Calculated properties

Task: estimate the r²SCAN+rVV10 shifted to the HSE06 gap result for W2SeS3 [P-6m2].
Answer: long-wavelength refractive index 3.37, ε_inf 11.3, n at 589 nm 4.20, double refraction at long wavelengths 0.706, birefringence at 589 nm 1.570 and direct absorption onset at α = 1 μm⁻¹ 2.08 eV

Q: What does r²SCAN shifted to the HSE06 gap give for CaAgSF [P4/nmm]?
A: The long-wavelength refractive index is 2.27, the ε_inf is 5.13, the n at 589 nm is 2.42, the double refraction at long wavelengths is 0.017, the birefringence at 589 nm is 0.027 and the direct absorption onset at α = 1 μm⁻¹ is 2.34 eV.